First-principles data

1. Mo2NbSe8W in Imm2, No. 44, neutral W_Se (site 2 of 4), pure-element reservoirs, 24-atom supercell: r2SCAN+rVV10 formation energy 5.58 eV
2. B3Co4 in C2/c, No. 15, neutral V_B (10-fold site), supercell of 42 atoms: r²SCAN density of states N(E) averaged over approximately EF ± 0.4 eV 0.650 states/eV per atom, spin polarization P close to the Fermi level -45.76 %, total magnetization of the cell 24.17 μB, largest on-site spin moment 1.322 μB
3. Bi2CoHf4 in C2/c, No. 15, Ir_Co, on 1 of 4 sublattice sites: r²SCAN cell length a 12.20 angstrom, b 11.05 angstrom, c lattice constant 5.181 angstrom, doped-site bond distance d_avg, averaged over the 10 nearest neighbours 2.712 angstrom, lattice volume change on a per-atom basis 1.058 %
4. AuCaP (11-20) in P63/mmc, No. 194, d_slab = 8.5 Å: r²SCAN ionization potential 4.27 eV